compound; space group; case; method; remark; result
orthorhombic In16RuMo7O48; Cmmm, No. 65; -; r2SCANh; the magnetic order is undecided; "maximum local magnetic moment 1.14 Bohr magnetons; volume magnetization μ0M 0.03 T"
Co3IrGe3Sb6Se3; R-3; -; r2SCAN+rVV10; -; bulk modulus 93 GPa
hexagonal ScMnSi; P-62m, No. 189; -; SCAN; -; cell volume per atom 16.2 Å³/atom
trigonal Na2Sc3Te4; P-3m1, No. 164; -; r2SCAN+rVV10; -; cell volume per atom 29.3 Å³/atom
H-type lanthanum disilicate(001) surface; P-1, No. 2; against: SiC; r2SCAN meta-GGA; -; "ionisation energy I at the semilocal level 6.73 eV; electron affinity at the semilocal level 1.49 eV"
triclinic CrSn6Ge6Te13; P1, No. 1; -; GGA-PBEsol; -; "mass per unit volume 6.56 g/cm3; energy relative to competing phases 46 meV per atom; total DOS at the Fermi energy 0.16 per eV per atom"
SbO2(OH)·H2O; P21; -; r2SCAN+rVV10; -; "mass per unit volume 4.66 g/cm3; energy of cohesion 3.91 eV/atom"
tetragonal Zr3Si(310) surface; P4_2/n, No. 86; -; r2SCAN meta-GGA; -; workfunction 3.40 eV
tetragonal Ga2SnBi2(101) surface; I4/mmm, No. 139; -; RPBE; perhaps lowered by a distortion; surface energy per unit area 0.18 J m-2
monoclinic Ag2CdSiTe3S; Cm, No. 8; -; HSE06+D3; -; calculated E_gap 1.30 eV
Er8Os5Ag3; Pm-3m; -; r2SCAN meta-GGA; -; formation energy -0.36 eV/atom
cubic Ca12IrPb4(321) surface; Im-3m, No. 229; -; r2SCAN meta-GGA; -; surface energy per unit area 0.68 J m-2
tetragonal Sr2MnTiO6; P4/mmm, No. 123; -; GGA-PBEsol; -; mass per unit volume 5.54 g/cm3
cubic ordered RuGa0.5Al0.5(210) surface; Fm-3m, No. 225; -; r2SCAN meta-GGA; -; workfunction 4.40 eV
Mn6Fe16Ge7; Fm-3m; -; r2SCAN meta-GGA; the magnetic order is undecided; magnetic moment per atom 0.28 μ_B/atom
trigonal CaBi2O6; P-31m, No. 162; -; HSE06 hybrid DFT; -; magnetic moment per atom 0.00 μ_B/atom
hexagonal LiNiAl2(11-20) surface; P6_3/mmc, No. 194; nonmagnetic calculation; r2SCAN meta-GGA; -; surface energy per unit area 1.18 J m-2
triclinic Zn9In(CN2)10; P1, No. 1; nonmagnetic calculation; r2SCAN meta-GGA; -; "mass per unit volume 3.43 g/cm3; energy of cohesion 4.80 eV/atom"
trigonal Sr6PtTi5O18; P-3, No. 147; -; r2SCAN meta-GGA; -; magnetic moment per atom 0.00 μ_B/atom
orthorhombic BiSbSe3; -; scheme: MBD-FI, parts: layers; HSE06 without dispersion (on r2SCAN+D4's structures); -; exfoliation energy per unit area from dispersion-uncorrected HSE06 2.4 meV Å⁻²
Li2S2O7; Pnma; -; DD-r2SCANH; -; calculated E_gap 10.84 eV
hexagonal Ti6BAs2; P-62m, No. 189; -; r2SCAN meta-GGA; -; cell volume per atom 14.8 Å³/atom
Hf2TiO6; C2/m; -; r2SCAN meta-GGA; -; cell volume per atom 13.1 Å³/atom
cubic Ge2Nb3Te5(111) surface; Pm-3m, No. 221; -; r2SCAN meta-GGA; -; surface energy per unit area 0.52 J m-2